With HSE06, we obtain for Sr₂MgF₆ (No. 164) a volume per atom of 12.7 Å³/atom.